{"compound": "BaSrZrSnO6", "space_group": "I4/mmm, #139", "method": "DFT (r2SCAN)", "formation energy [eV per atom]": -3.02}
{"compound": "Ta2O5", "space_group": "Cmmm", "system": "(110) surface, 11.0 Å film", "expt.": "Ta2O5 (phase not stated): electron affinity = 3.2 eV", "method": "DFT (PBE)", "electron affinity [eV]": 3.97}
{"compound": "HfTiN2", "space_group": "P4/mmm, #123", "system": "neutral V(Ti), under +2% of biaxial strain in the (001) plane, 32-atom cell", "method": "DFT (PBE)", "density of states within about 0.4 eV of the Fermi level [states/eV per atom]": 0.397}
{"compound": "MgZn3SSeTe2", "space_group": "Pm, #6", "method": "DFT (PBEsol)", "formation energy [eV per atom]": -0.64}
{"compound": "antifluorite lithium sulfide", "space_group": "Fm-3m, #225", "system": "neutral H(i), 48-atom cell, S-rich", "method": "rSCAN", "remark": "doubtful: it includes the strain energy of another functional's geometry", "formation energy [eV]": 2.10}
{"compound": "α-cristobalite-like CO2", "space_group": "P41212", "method": "DFT (r2SCAN)", "remark": "doubtful: it includes the strain energy of another functional's geometry", "formation energy [eV per atom]": -0.92}
{"compound": "GeC5Si2", "space_group": "Cm, #8", "method": "HSE06@PBE", "calculated smallest direct gap [eV]": 2.674}
{"compound": "CdHgSe2 (11-20)", "space_group": "P3m1, #156", "system": "8.7 Å film", "method": "DFT (PBEsol)", "calculated band gap [eV]": 1.07}
{"compound": "Sr2LaTaAs4", "space_group": "C2/m", "method": "DFT (r2SCAN)", "density of states within about 0.2 eV of the Fermi level [states/eV per atom]": 0.151}
{"compound": "MnPdGe", "system": "thin (10-10)-oriented layer, about 10 Å thick, with Hf for the outermost Pd", "method": "DFT (r2SCAN)", "magnetic moment [μB per atom]": 1.14}
{"compound": "Ni2InSb", "space_group": "Pmn21", "system": "(100) surface, 5.7 Å film", "method": "PET-OMat-S (machine-learned potential)", "surface energy [J/m²]": 1.05}
{"compound": "LiSr2CoN2", "space_group": "P42/mnm, #136", "system": "neutral V(Co), 24-atom cell", "method": "DFT (PBE)", "remark": "doubtful: the moment doesn't fit the electron count, so bands are partly filled on this k-mesh", "net spin moment of the cell [μB]": 6.206, "largest spin moment on one atom [μB]": 1.647}
{"compound": "WMoO6", "space_group": "Pm, #6", "method": "rev-vdW-DF2", "volume [Å³ per atom]": 12.7}
{"compound": "Sc2InY3Al6N12", "space_group": "P31m, #157", "method": "SCAN", "remark": "doubtful: it includes the strain energy of another functional's geometry", "formation energy [eV per atom]": -1.42}
{"compound": "TaWC", "space_group": "P3m1", "system": "(11-20) surface, 4.6 Å film", "method": "DFT (PBE)", "density of states within about 0.2 eV of the Fermi level [states/eV per atom]": 0.789}
{"compound": "TiC2O6", "space_group": "C222, #21", "method": "DFT (PBE)", "formation energy [eV per atom]": -1.44}
{"compound": "Sn5SiGe6", "space_group": "P31m, #157", "system": "neutral V(Ge) (site 1 of 3), 36-atom cell", "method": "B3LYP", "largest spin moment on one atom [μB]": 0.000}
{"compound": "magnesium germanium nitride (11-20)", "space_group": "P3m1, #156", "system": "16.0 Å film", "method": "DFT (PBEsol)", "ionization energy [eV]": 4.65}
{"compound": "In5NAs4", "space_group": "Cm", "system": "neutral In interstitial, 30-atom cell", "method": "DFT (r2SCAN)", "largest shift of a host atom [Å]": 3.152}
{"compound": "Ag10Cu2Sn3Sb", "space_group": "Pm, #6", "system": "neutral V(Ag) (site 6 of 10), 32-atom cell, from the pure elements", "method": "revPBE", "remark": "doubtful: it includes the strain energy of another functional's geometry", "formation energy [eV]": 0.27}
{"compound": "FePd", "space_group": "R-3m", "system": "Ni substituting for Pd, 25% Ni", "method": "DFT (PBE)", "density of states within about 0.4 eV of the Fermi level [states/eV per atom]": 0.944, "spin polarisation near the Fermi level [%]": -62.98, "net spin moment of the cell [μB]": 12.78, "largest spin moment on one atom [μB]": 2.806}
{"compound": "In4Ga2NSb5", "space_group": "P3m1, #156", "method": "DFT (r2SCAN)", "density of states within about 0.4 eV of the Fermi level [states/eV per atom]": 0.109}
{"compound": "Li5Al4", "space_group": "C2/m, #12", "system": "Pb(Al) (next to 3 Al and 11 Li), 1 in 32", "method": "DFT (r2SCAN)", "substitution energy [eV]": -0.12}
{"compound": "R8 silicon (10-11)", "space_group": "R-3, #148", "system": "10.4 Å film, hydrogen-capped", "method": "WC", "electron affinity [eV]": 3.93}
{"compound": "TaNbC2", "space_group": "P-3m1, #164", "method": "DFT (PBE)", "lattice constant a [Å]": 3.169, "lattice constant c [Å]": 15.51}
{"compound": "Al5PSbAs3", "space_group": "P1, #1", "system": "neutral V(Al) (next to 2 As and 2 Sb), 30-atom cell", "method": "DFT (PBE)", "remark": "doubtful", "net spin moment of the cell [μB]": 0.000, "largest spin moment on one atom [μB]": 0.000}
{"compound": "TaNbP2 (11-20)", "space_group": "P-6m2, #187", "system": "6.6 Å film", "method": "DFT (PBE)", "work function [eV]": 4.14}
{"compound": "InGa2As3", "space_group": "Cmc21", "system": "(010) surface, 10.6 Å film", "method": "DFT (PBEsol)", "electron affinity [eV]": 4.07}
{"compound": "hexagonal germanium dioxide", "expt.": "density = 4.25 g/cm³ (hexagonal, 298 K), a = 4.972, c = 5.684 Å (trigonal, C8 type)", "method": "DFT (PBEsol)", "density [g/cm³]": 4.252, "lattice constant a [Å]": 4.987, "lattice constant c [Å]": 5.691}
{"compound": "CdI2-type hafnium disulfide", "system": "free-standing 2D crystal, 2 layers", "method": "PBE0@PBE", "electron affinity [eV]": 4.50}
{"compound": "Nb2CSn MAX phase", "space_group": "P63/mmc", "method": "LAK", "density of states within about 0.4 eV of the Fermi level [states/eV per atom]": 0.450}
{"compound": "WMoN2", "space_group": "P3m1", "method": "r²SCAN+D3(BJ)-ATM", "density of states within about 0.4 eV of the Fermi level [states/eV per atom]": 0.357}